Computed values

An O vacancy holding one H (charge 0; as H on metal; the missing O was bonded to 1 Ga and 2 Zn; nearest metals Ga at 1.7 Å, Zn at 1.8 Å, Zn at 2.2 Å, Zn at 2.6 Å and Ga at 3.2 Å) in amorphous multicomponent oxide with In, Ga and Zn cations in a mole ratio of 1:3:6 was studied in LAK on r²SCAN geometries (remark: not checked against measurements; a learned potential made the glass; this form is never the stable one in HSE06), where its rms width of the whole ESR spectrum from In, Ga and H hyperfine coupling equals 96.3 mT, its rms width of the whole ESR spectrum from In, Ga and H hyperfine coupling with the dominant nucleus omitted equals 10.2 mT and its participation ratio (PR) of the spin density as a fraction of a roughly 150-atom cell equals 0.042.

Within transition-state theory on r²SCAN+rVV10, the reaction RuCp2 → C10H9Ru* + H* (by C-H scission, on the surface's metal atoms; RuCp2 = bis(cyclopentadienyl)ruthenium) at a full inhibitor layer of bis(dimethylamino)dimethylsilane (bound by SiMe2(NMe2)2 → SiC4H12N* + C2H6N*; 1.1 per nm²), less one molecule per cell, on bare TiN(100) (1.78 nm² cell, gas at 10 Pa) (remark: not checked against measurements; an unconfirmed saddle; with estimated vibrations) is found to have an Arrhenius activation energy referenced to the adsorbed state at 250 °C of 0.82 eV, a log10 of the prefactor of the reaction from the adsorbed state in s⁻¹ at 250 °C of 12.8, a log10 of the surface reaction rate constant relative to the adsorbed state, k in s⁻¹, T = 250 °C of 4.9 and a log10 γ (γ = reaction probability per collision) at 250 °C of -4.4.

Within r²SCAN+rVV10//rev-vdW-DF2, the reaction CH3CH2CH2* → CH3CHCH2* + H* on Si-terminated Mo3Si(110) (remark: not checked against measurements) is found to have a ΔrE for separately adsorbed species of 0.78 eV.

Within transition-state theory on r²SCAN+rVV10, the reaction Mo(CO)6 → Mo(CO)5* + CO* at a full inhibitor layer of ethanol (bound by EtOH → C2H5O* + ½ H2; 6.7 per nm²), less one molecule per cell, on clean W(110) (1.48 nm² supercell, gas pressure 10 Pa) (remark: not checked against measurements; from a constrained structure, not a true saddle; other bonds change too; the inhibitors move aside, over an unknown barrier; the reference layer relaxed to a lower form; the top may be a constrained point on the way into the layer; with estimated vibrations) is found to have a log10(k_rev/s⁻¹) at 250 °C of -20.3.

Interstitial N in beta-Ga2O3 (space group C2/m) (charge +1, spin 1, about Cs symmetry, nucleus: O with 1 N at 1.22 Å and 1 Ga at 2.01 Å, 1.22 Å from the atom with the most spin) was studied in r²SCAN on HSE06 geometries, where its ¹⁷O nuclear quadrupole coupling e²Qq/h equals -6.33 MHz and its N↑ − N↓ in the atom's Voronoi cell equals 0.621 electrons.

Within r²SCAN+rVV10, a wurtzite Al0.67Sc0.33N(0001) thin-film capacitor with its top and bottom Cu(111) electrodes shorted together (8 cation planes thick, ordered alloy with zigzag chains of the rarer cation, fcc Cu strained to fit the film, abrupt single-domain model, at the interface that the polarization points away from) (remark: not checked against measurements) is found to have a surface density of contacts between the film's N and the electrode's Cu of 14.5 per nm², a minimum distance between N in the film and Cu in the electrode of 1.95 Å, an average N(film)–Cu(electrode) bond length of 2.15 Å, a surface density of contacts between the film's Al and the electrode's Cu of 15.7 per nm², a minimum distance between Al in the film and Cu in the electrode of 2.66 Å and an average Al(film)–Cu(electrode) bond length of 2.84 Å.

the gas-phase dissociative electron attachment e⁻ + Ni(EtCp)(OH) → Ni(OH)⁻ + EtCp was studied in ωB97M-V//ωB97X-D3(BJ) (remark: not checked against measurements; a ground state's spin is unsure), where its thermochemical threshold at 0 K equals 2.42 eV.

Within r2SCAN meta-GGA, a Ge substitutional on Y in cubic Y2O3 (space group Ia-3) (charge +1, on the Y site with 6 O at 2.25 to 2.33 Å, atom: Y with 6 O at 2.21 to 2.54 Å, 4.0 Å from the defect) is found to have an Y Bader charge q (ground state) of 2.20 e and a change in Y Bader charge relative to the perfect crystal of 0.00 e.